Simulation summary

Task: estimate the r2SCAN result for a Zn atom (bonded to 4 O; 3.56 Å from the defect) at interstitial H (charge +1; as a hydroxyl; nearest metals In at 2.6 Å, Zn at 2.6 Å, Ga at 2.7 Å, In at 2.8 Å and Zn at 2.8 Å) in low-density non-crystalline InGaZnO$_4$ (mass density 5.24 g/cm³) (remark: not checked against measurements; a learned potential made the glass; without the cell's charged background, about 0.2 eV higher per unit of positive charge; with the core hole its sign may differ).
Answer: initial-state Zn 1s binding-energy shift (relative to its element's mean in the defect-free film) -0.34 eV and initial-state Zn 1s binding-energy shift (relative to the same atom without the defect) 0.04 eV